Computed values

r²SCAN+rVV10 predicts that HS2IO8 (P21/c) has a formation energy per atom of -1.04 eV/atom.

HSE06 predicts that Cr3YRa2O8 (P4/mmm) has a maximum absolute local magnetic moment on Cr (atomic-sphere integration) of 2.37 μ_B.